[r2SCAN+rVV10] monoclinic Na3Sc2UTe6 (C2/m, monoclinic): effective hole mass parallel to b = 12 m0, hole eff. mass (a direction) = 14 m0
[r2SCAN+U] monoclinic CaCrO2I (C2/m, monoclinic): effective hole mass parallel to b = 1.2 m0
[DFT (r2SCAN)] monoclinic Na3Cr2P3S12 (P21/c, monoclinic): hole band mass in a direction inclined at 11° to [100] = 12 m0, effective hole mass parallel to b = 42 m0, mh* (11° from c*) = 43 m0
[DFT (r2SCAN)] tetragonal Rb2Ga3 (I4/mmm, tetragonal): valence-band hole effective mass within the ab plane = 0.61 m0, effective mass of holes in the c direction = 4.6 m0
[r2SCAN+U] monoclinic ZnCr2O6 (C2/m, monoclinic): effective hole mass parallel to b = 1.1 m0, hole eff. mass (a direction) = 5.7 m0
[r2SCAN+rVV10] monoclinic Rb2TaCl4F2 (C2/m, monoclinic): effective hole mass parallel to b = 41 m0
[r2SCAN+rVV10] Pt(NO3)2 (P21/c): hole effective mass mh* at 5° from [001] = 2.6 m0, effective hole mass parallel to b = 4.0 m0, effective hole mass along a direction tilted 5° from the normal to the b–c plane = 12 m0
[DFT (r2SCAN)] Nd3RuO7 (Amm2): effective hole mass parallel to b = 7.5 m0, effective mass of holes in the c direction = 11 m0